Simulation summary

Formula, System, Method, Remark, Result
amorphous As31Ge16Se53, -, r²SCAN, a learned potential made the glass, ε(0) 10.435
amorphous Sb30Ge7Se56S7, -, r2SCAN+rVV10, a learned potential made the glass; this method failed its lab check; its conductivities tend to be low, "thermal conductivity (Allen-Feldman, 100 K) 0.145 W/(m K); thermal conductivity (Allen-Feldman, 150 K) 0.154 W/(m K); thermal conductivity (Allen-Feldman, 200 K) 0.158 W/(m K); thermal conductivity (Allen-Feldman, 250 K) 0.160 W/(m K); thermal conductivity (Allen-Feldman, 400 K) 0.162 W/(m K); thermal conductivity (Allen-Feldman, 500 K) 0.163 W/(m K)"
amorphous Si0.88Zr0.12O0.412N1.059, -, r2SCAN+rVV10, a learned potential made the glass, average Born effective charge of N -2.46 e; average Born effective charge of O -2.09 e; average Born effective charge of Si 3.32 e; average Born effective charge of Zr 4.52 e
amorphous Zr18.18Al18.18O63.64, "substitutional hydrogen on the oxygen site (H_O), site-averaged", r²SCAN, the same calculation in HSE06 failed its lab check; a learned potential made the glass, (+/0) level relative to the valence band maximum 3.63 eV; (0/-) level relative to the valence band maximum 3.76 eV; (+/-) level relative to the valence band maximum 3.69 eV
amorphous As22Se49S29, -, r2SCAN+rVV10, a learned potential made the glass, "cv (harmonic, 500 K) 0.376 J/g·K; cv (harmonic, 600 K) 0.379 J/g·K"
amorphous Hf33.33O66.67, interstitial aluminum (Al_i), HSE, this method missed its lab check; a learned potential made the glass, "standard deviation over sites of the vertical charge transition level above the VBM, charge +1 to +2 0.47 eV"
amorphous 69.5La2O3–30.5ZrO2 (mol%), -, r2SCAN+rVV10, a learned potential made the glass, average Born effective charge of La 4.10 e; average Born effective charge of O -2.67 e; average Born effective charge of Zr 4.87 e
amorphous Si43Al30Y27 oxynitride with 15% N, -, r²SCAN, a learned potential made the glass, ΔEf -2.919 eV/atom
amorphous Ge33Te67, -, r2SCAN+rVV10, a learned potential made the glass, density ρ 5.430 g/cm^3; Young's modulus of elasticity 22.795 GPa; mean coordination number 2.720; average bond distance 2.681 Å; energy of formation 0.056 eV/atom
amorphous 46.2Ta2O5–30.8BaO–7.7La2O3–15.4SiO2 (mol%), -, r2SCAN+rVV10, a learned potential made the glass, high-frequency dielectric constant 3.83; static permittivity εs 16.7
amorphous Si71C23O6 (density 2.424 g/cm³), -, r2SCAN+rVV10, a learned potential made the glass, "cv (harmonic, 100 K) 0.245 J/g·K; cv (harmonic, 150 K) 0.419 J/g·K; cv (harmonic, 200 K) 0.558 J/g·K; cv (harmonic, 250 K) 0.664 J/g·K; cv (harmonic, 300 K) 0.744 J/g·K; cv (harmonic, 400 K) 0.849 J/g·K"
amorphous Ge40Si17Se28.8S14.2, -, r2SCAN+D3, a learned potential made the glass, ΔEf -0.141 eV/atom
amorphous Ge12Si8Te80, -, r2SCAN+rVV10, a learned potential made the glass; this method failed its lab check; its conductivities tend to be low, harmonic Allen-Feldman heat conductivity at room temperature 0.122 W/(m K); thermal diffusivity α at room temperature 0.108 mm²/s
amorphous Sn33.33O66.67, "substitutional molybdenum on the tin site (Mo_Sn), site-averaged", HSE, this method failed its lab check; a learned potential made the glass; only 2 of 6 sites gave a value, U_eff = E(q+1) + E(q−1) − 2E(q) at q = 0 0.31 eV
amorphous 69.3ZrO2–22.9Ta2O5–7.8Y2O3 (mol%), -, r2SCAN+rVV10, a learned potential made the glass, density ρ 6.370 g/cm^3; Young's modulus of elasticity 112.507 GPa; mean coordination of the cations 6.219; average bond distance 2.100 Å; energy of formation -3.451 eV/atom
amorphous 52.6SiO2–42.1MgO–5.3Li2O (mol%), -, r2SCAN+rVV10, a learned potential made the glass, high-frequency dielectric constant 2.46; static permittivity εs 7.24